crystal & symmetry & case & theory & remark & isotropic ⁵¹V hyperfine coupling a [MHz] & axial ⁵¹V hyperfine coupling b (A∥ = a + 2b) [MHz] \\
\hline
tetragonal SrTiO$_3$ & I4/mcm & vanadium on the titanium site, charge 0, spin 1/2, about C1 symmetry, nucleus: V with 6 O at 1.75 to 2.02 Å, part of the defect and with the most spin & HSE06 & transition-metal guests' couplings missed their lab check; some of the distortion may be the host's own; the orbital term is left out, and may be large & -126 & -108 \\
4H-SiC & P63mc & P on C's site next to vanadium (V, which isn't a vacancy) on Si's site, 4H polytype, charge +1, spin 1/2, on the quasi-cubic site of C and the quasi-cubic site of Si, about Cs symmetry, nucleus: V with 4 C at 1.89 to 2.40 Å, 1 P at 2.31 Å and 1 Si at 2.63 Å, part of the defect and with the most spin & HSE06 & transition-metal guests' couplings missed their lab check; the orbital term is left out, and may be large & -92.1 & -88.6 \\
Ge & - & vanadium interstitial, at the measured lattice, charge +2, spin 3/2, about Td symmetry, nucleus: V with 10 Ge at 2.58 to 2.86 Å, part of the defect and with the most spin & HSE06 & transition-metal guests' couplings missed their lab check; the orbital term is left out, and may be large & -74.8 & 0.00 \\